First-principles data

* GaPO3S (P1): DFT (r2SCAN) phonon free energy Fph(50 K) 82 meV atom⁻¹, phonon free energy Fph(100 K) 80 meV atom⁻¹, phonon free energy Fph(200 K) 70 meV atom⁻¹, phonon free energy Fph(298 K) 53 meV atom⁻¹, phonon free energy Fph(600 K) -31 meV atom⁻¹, phonon free energy Fph(1000 K) -195 meV atom⁻¹
* Rh2Al5 (P6_3/mmc, #194): DFT (r2SCAN) phonon free energy Fph(50 K) 44 meV atom⁻¹, phonon free energy Fph(100 K) 43 meV atom⁻¹, phonon free energy Fph(200 K) 31 meV atom⁻¹, phonon free energy Fph(298 K) 9 meV atom⁻¹, phonon free energy Fph(600 K) -97 meV atom⁻¹, phonon free energy Fph(1000 K) -297 meV atom⁻¹
* Ag3In2(PO4)3 (C2/c, #15): DFT (r2SCAN) phonon free energy Fph(50 K) 77 meV atom⁻¹, phonon free energy Fph(100 K) 74 meV atom⁻¹, phonon free energy Fph(200 K) 61 meV atom⁻¹, phonon free energy Fph(298 K) 42 meV atom⁻¹, phonon free energy Fph(600 K) -53 meV atom⁻¹, phonon free energy Fph(1000 K) -231 meV atom⁻¹
* Sr2CaBN3 (P4/mmm, #123): DFT (r2SCAN) phonon free energy Fph(50 K) 66 meV atom⁻¹, phonon free energy Fph(100 K) 64 meV atom⁻¹, phonon free energy Fph(200 K) 51 meV atom⁻¹, phonon free energy Fph(298 K) 30 meV atom⁻¹, phonon free energy Fph(600 K) -72 meV atom⁻¹, phonon free energy Fph(1000 K) -262 meV atom⁻¹
* Ti3P-type Nb3Si: DFT (r2SCAN) phonon free energy Fph(50 K) 41 meV atom⁻¹, phonon free energy Fph(100 K) 38 meV atom⁻¹, phonon free energy Fph(200 K) 24 meV atom⁻¹, phonon free energy Fph(298 K) 0.0 meV atom⁻¹, phonon free energy Fph(600 K) -114 meV atom⁻¹, phonon free energy Fph(1000 K) -325 meV atom⁻¹
* PdTiTeO6 (P-31c, #163): DFT (r2SCAN) phonon free energy Fph(50 K) 71 meV atom⁻¹, phonon free energy Fph(100 K) 70 meV atom⁻¹, phonon free energy Fph(200 K) 62 meV atom⁻¹, phonon free energy Fph(298 K) 47 meV atom⁻¹, phonon free energy Fph(600 K) -34 meV atom⁻¹, phonon free energy Fph(1000 K) -195 meV atom⁻¹
* SrGeV2O8 (C2/c, #15): DFT (r2SCAN) phonon free energy Fph(50 K) 75 meV atom⁻¹, phonon free energy Fph(100 K) 74 meV atom⁻¹, phonon free energy Fph(200 K) 65 meV atom⁻¹, phonon free energy Fph(298 K) 49 meV atom⁻¹, phonon free energy Fph(600 K) -34 meV atom⁻¹, phonon free energy Fph(1000 K) -198 meV atom⁻¹
* Fe9O10 (P-1): r²SCAN+U phonon free energy Fph(50 K) 56 meV atom⁻¹, phonon free energy Fph(100 K) 55 meV atom⁻¹, phonon free energy Fph(200 K) 46 meV atom⁻¹, phonon free energy Fph(298 K) 28 meV atom⁻¹, phonon free energy Fph(600 K) -64 meV atom⁻¹, phonon free energy Fph(1000 K) -242 meV atom⁻¹
* ZrNb2C2 (Immm, #71): DFT (r2SCAN) phonon free energy Fph(50 K) 67 meV atom⁻¹, phonon free energy Fph(100 K) 65 meV atom⁻¹, phonon free energy Fph(200 K) 57 meV atom⁻¹, phonon free energy Fph(298 K) 41 meV atom⁻¹, phonon free energy Fph(600 K) -44 meV atom⁻¹, phonon free energy Fph(1000 K) -213 meV atom⁻¹
* LaRhIrO6 (P-31c, #163): DFT (r2SCAN) phonon free energy Fph(50 K) 65 meV atom⁻¹, phonon free energy Fph(100 K) 63 meV atom⁻¹, phonon free energy Fph(200 K) 52 meV atom⁻¹, phonon free energy Fph(298 K) 35 meV atom⁻¹, phonon free energy Fph(600 K) -56 meV atom⁻¹, phonon free energy Fph(1000 K) -231 meV atom⁻¹
* hexagonal LiZnSb (P63mc): DFT (r2SCAN) phonon free energy Fph(50 K) 27 meV atom⁻¹, phonon free energy Fph(100 K) 23 meV atom⁻¹, phonon free energy Fph(200 K) 2 meV atom⁻¹, phonon free energy Fph(298 K) -31 meV atom⁻¹, phonon free energy Fph(600 K) -174 meV atom⁻¹, phonon free energy Fph(1000 K) -422 meV atom⁻¹
* olivine-type NaGdGeO4: DFT (r2SCAN) phonon free energy Fph(50 K) 62 meV atom⁻¹, phonon free energy Fph(100 K) 61 meV atom⁻¹, phonon free energy Fph(200 K) 50 meV atom⁻¹, phonon free energy Fph(298 K) 31 meV atom⁻¹, phonon free energy Fph(600 K) -63 meV atom⁻¹, phonon free energy Fph(1000 K) -243 meV atom⁻¹
* Gd5In3O (I4/mcm, #140): DFT (r2SCAN) phonon free energy Fph(50 K) 21 meV atom⁻¹, phonon free energy Fph(100 K) 14 meV atom⁻¹, phonon free energy Fph(200 K) -14 meV atom⁻¹, phonon free energy Fph(298 K) -54 meV atom⁻¹, phonon free energy Fph(600 K) -219 meV atom⁻¹, phonon free energy Fph(1000 K) -499 meV atom⁻¹
* Tl3SbS3 (R3m): r²SCAN+rVV10 phonon free energy Fph(50 K) 19 meV atom⁻¹, phonon free energy Fph(100 K) 9 meV atom⁻¹, phonon free energy Fph(200 K) -24 meV atom⁻¹, phonon free energy Fph(298 K) -69 meV atom⁻¹, phonon free energy Fph(600 K) -250 meV atom⁻¹, phonon free energy Fph(1000 K) -549 meV atom⁻¹
* BaCu2Te2 (Pnma): r²SCAN+rVV10 phonon free energy Fph(50 K) 18 meV atom⁻¹, phonon free energy Fph(100 K) 10 meV atom⁻¹, phonon free energy Fph(200 K) -19 meV atom⁻¹, phonon free energy Fph(298 K) -60 meV atom⁻¹, phonon free energy Fph(600 K) -231 meV atom⁻¹, phonon free energy Fph(1000 K) -517 meV atom⁻¹
* La2(SeO3)3 (Pnma, #62): DFT (r2SCAN) phonon free energy Fph(50 K) 62 meV atom⁻¹, phonon free energy Fph(100 K) 60 meV atom⁻¹, phonon free energy Fph(200 K) 47 meV atom⁻¹, phonon free energy Fph(298 K) 26 meV atom⁻¹, phonon free energy Fph(600 K) -74 meV atom⁻¹, phonon free energy Fph(1000 K) -262 meV atom⁻¹
* AlZr3N2 (P63/mmc): DFT (r2SCAN) phonon free energy Fph(50 K) 54 meV atom⁻¹, phonon free energy Fph(100 K) 53 meV atom⁻¹, phonon free energy Fph(200 K) 43 meV atom⁻¹, phonon free energy Fph(298 K) 24 meV atom⁻¹, phonon free energy Fph(600 K) -71 meV atom⁻¹, phonon free energy Fph(1000 K) -255 meV atom⁻¹
* Mo5Ge3C (P6_3/mcm, #193): DFT (r2SCAN) phonon free energy Fph(50 K) 42 meV atom⁻¹, phonon free energy Fph(100 K) 40 meV atom⁻¹, phonon free energy Fph(200 K) 26 meV atom⁻¹, phonon free energy Fph(298 K) 2 meV atom⁻¹, phonon free energy Fph(600 K) -112 meV atom⁻¹, phonon free energy Fph(1000 K) -321 meV atom⁻¹
* Sr5Se4S (I4/mmm, #139): r²SCAN+rVV10 phonon free energy Fph(50 K) 23 meV atom⁻¹, phonon free energy Fph(100 K) 18 meV atom⁻¹, phonon free energy Fph(200 K) -5 meV atom⁻¹, phonon free energy Fph(298 K) -40 meV atom⁻¹, phonon free energy Fph(600 K) -192 meV atom⁻¹, phonon free energy Fph(1000 K) -452 meV atom⁻¹
* NaInO2 (R-3m): DFT (r2SCAN) phonon free energy Fph(50 K) 55 meV atom⁻¹, phonon free energy Fph(100 K) 53 meV atom⁻¹, phonon free energy Fph(200 K) 43 meV atom⁻¹, phonon free energy Fph(298 K) 25 meV atom⁻¹, phonon free energy Fph(600 K) -69 meV atom⁻¹, phonon free energy Fph(1000 K) -252 meV atom⁻¹
* Rb2Cd(CO3)2 (R-3m, #166): DFT (r2SCAN) phonon free energy Fph(50 K) 86 meV atom⁻¹, phonon free energy Fph(100 K) 83 meV atom⁻¹, phonon free energy Fph(200 K) 68 meV atom⁻¹, phonon free energy Fph(298 K) 47 meV atom⁻¹, phonon free energy Fph(600 K) -52 meV atom⁻¹, phonon free energy Fph(1000 K) -235 meV atom⁻¹
* EuMgH4 (Cmc2_1, #36): DFT (r2SCAN) phonon free energy Fph(50 K) 124 meV atom⁻¹, phonon free energy Fph(100 K) 122 meV atom⁻¹, phonon free energy Fph(200 K) 114 meV atom⁻¹, phonon free energy Fph(298 K) 102 meV atom⁻¹, phonon free energy Fph(600 K) 39 meV atom⁻¹, phonon free energy Fph(1000 K) -91 meV atom⁻¹
* YPO4 (P2_1/c, #14): DFT (r2SCAN) phonon free energy Fph(50 K) 90 meV atom⁻¹, phonon free energy Fph(100 K) 88 meV atom⁻¹, phonon free energy Fph(200 K) 81 meV atom⁻¹, phonon free energy Fph(298 K) 67 meV atom⁻¹, phonon free energy Fph(600 K) -6 meV atom⁻¹, phonon free energy Fph(1000 K) -155 meV atom⁻¹
* Cs2NaMoBr6 (Fm-3m, #225): r²SCAN+U+rVV10 phonon free energy Fph(50 K) 16 meV atom⁻¹, phonon free energy Fph(100 K) 7 meV atom⁻¹, phonon free energy Fph(200 K) -27 meV atom⁻¹, phonon free energy Fph(298 K) -72 meV atom⁻¹, phonon free energy Fph(600 K) -255 meV atom⁻¹, phonon free energy Fph(1000 K) -557 meV atom⁻¹